At the optB88-vdW level, RuC2 [#59] (remark: doubtful: it includes the strain energy of another functional's geometry) shows a formation enthalpy of 0.5 eV per atom.
At the LDA level, Na4Ta3NbO12 [#229] shows a formation enthalpy of -2.9 eV per atom.
At the MACE-MPA-0 (machine-learned potential) level, CdMgZnO3 [P1] shows a formation enthalpy of -1.8 eV per atom.
According to PET-MAD-S 1.6 (machine-learned potential), CdSnSbBi [#160] has a formation enthalpy of 0.0 eV per atom.